According to r2SCAN, CdIn2P3H3Se (Cmc21) has a volumetric mass density of 3.94 g cm⁻³, a ΔE vs. competing phases of 41 meV/atom and an energy of cohesion of 2.83 eV/atom.
According to r2SCAN, TiGeO4 (Cmcm, #63) has a volumetric mass density of 4.39 g cm⁻³, a ΔE vs. competing phases of 144 meV/atom and an energy of cohesion of 5.72 eV/atom.
According to r2SCAN, ZnLa2BaS5 (I4/mcm, #140) has a volumetric mass density of 4.85 g cm⁻³, a ΔE vs. competing phases of -9 meV/atom and an energy of cohesion of 5.09 eV/atom.
According to rev-vdW-DF2, Sn5Sb4Te3 (P3m1, #156) has a volumetric mass density of 6.61 g cm⁻³ and a DOS(E_F) of 0.49 per eV per atom.
According to r2SCAN+rVV10, BiSbI2 (C2/m) has a volumetric mass density of 6.09 g cm⁻³, a ΔE vs. competing phases of 30 meV/atom and an energy of cohesion of 2.35 eV/atom.
According to r2SCAN, ScLiS2 (Cmmm, #65) has a volumetric mass density of 2.72 g cm⁻³, a ΔE vs. competing phases of 52 meV/atom and an energy of cohesion of 4.85 eV/atom.
According to r2SCAN+rVV10, HfMg2B6 (P6/mmm, #191) has a volumetric mass density of 5.54 g cm⁻³, a ΔE vs. competing phases of 25 meV/atom, an energy of cohesion of 5.81 eV/atom and a DOS(E_F) of 0.18 per eV per atom.
According to r2SCAN, Sc3ZrIn2N2 (P3m1) has a volumetric mass density of 5.83 g cm⁻³, a ΔE vs. competing phases of 32 meV/atom, an energy of cohesion of 5.34 eV/atom and a DOS(E_F) of 0.44 per eV per atom.
According to r2SCAN, BeIr2LuB (Cmcm, #63) has a volumetric mass density of 13.89 g cm⁻³, a ΔE vs. competing phases of 18 meV/atom, an energy of cohesion of 6.47 eV/atom and a DOS(E_F) of 0.19 per eV per atom.
According to r2SCAN, Os2LaSrN4 (I4/mmm, #139) has a volumetric mass density of 9.58 g cm⁻³, an energy of cohesion of 5.86 eV/atom and a DOS(E_F) of 0.272 per eV per atom.
According to r2SCAN+rVV10, AlInSb2 (P3m1, #156) has a volumetric mass density of 5.03 g cm⁻³, a ΔE vs. competing phases of 24 meV/atom and an energy of cohesion of 3.19 eV/atom.
According to r2SCAN, Pd3Mg3GeSb2 (P3m1, #156) has a volumetric mass density of 6.53 g cm⁻³, a ΔE vs. competing phases of 39 meV/atom, an energy of cohesion of 3.51 eV/atom and a DOS(E_F) of 0.39 per eV per atom.
At the r2SCAN+rVV10 level, Mn2SnAs2 (P-3m1) shows a volumetric mass density of 5.82 g cm⁻³ and an energy of cohesion of 3.53 eV/atom.
At the r2SCAN level, ErVO4 (erbium orthovanadate) (I41/amd, #141) shows a volumetric mass density of 6.04 g cm⁻³ and a ΔE vs. competing phases of -160 meV/atom.
According to r2SCAN, La2Cd3Sn3O12 (P-1) has a volumetric mass density of 7.26 g cm⁻³, a ΔE vs. competing phases of 65 meV/atom and an energy of cohesion of 4.90 eV/atom.
According to r2SCAN, SnHgKF6 (P1, #1) has a volumetric mass density of 4.79 g cm⁻³, a ΔE vs. competing phases of 57 meV/atom and an energy of cohesion of 3.60 eV/atom.
At the r2SCAN+rVV10 level, GaAgCl5 (C2, #5) shows a volumetric mass density of 3.52 g cm⁻³, a ΔE vs. competing phases of 15 meV/atom, an energy of cohesion of 2.85 eV/atom and a DOS(E_F) of 0.11 per eV per atom.
At the r2SCAN level, Cd5Pt2Li (R-3m, #166) shows a volumetric mass density of 11.16 g cm⁻³, an energy of cohesion of 2.63 eV/atom and a DOS(E_F) of 0.284 per eV per atom.
According to r2SCAN+rVV10, Sn2OBr2 (C2/m, #12) has a volumetric mass density of 4.66 g cm⁻³, a ΔE vs. competing phases of 51 meV/atom and an energy of cohesion of 3.58 eV/atom.
At the r2SCAN level, BaSmCo2O5 (Pmmm) shows a volumetric mass density of 6.96 g cm⁻³ and a ΔE vs. competing phases of 26 meV/atom.
According to r2SCAN, CuBa2AsS (P63/mmc, #194) has a volumetric mass density of 5.24 g cm⁻³, a ΔE vs. competing phases of 11 meV/atom and an energy of cohesion of 4.26 eV/atom.
At the r2SCAN level, NdTlS2 (Fd-3m, #227) shows a volumetric mass density of 6.13 g cm⁻³ and a ΔE vs. competing phases of 27 meV/atom.
At the r2SCAN+D4 level, HgLuSeI (Cmcm, #63) shows a volumetric mass density of 6.95 g cm⁻³ and a ΔE vs. competing phases of 37 meV/atom.
At the PBEsol level, LaIrP (P213) shows a volumetric mass density of 9.81 g cm⁻³ and a DOS(E_F) of 0.47 per eV per atom.